## wurtzite GaN, substitutional Mn impurity at the Ga site neighboring a N monovacancy (Mn_Ga–V_N), charge +1, spin 2, about Cs symmetry, nucleus: Ga with 4 N at 1.93 to 1.98 Å, 3.12 Å from the atom with the most spin, mean of 2 alike
HSE06 hybrid DFT results
⁶⁹Ga quadrupolar coupling constant CQ: 12.3 MHz
η: 0.43
spin density integrated over the atom's Voronoi cell: 0.002 electrons
s contribution to the site's PAW-sphere spin magnetisation: 0.002 electrons